formula, space group, case, functional, remark, top zone-centre optical mode [1/cm]
BaMgB2O5, C2, -0.5% biaxial strain in the (100) plane, HSE06 hybrid DFT, without LO-TO splitting, 1398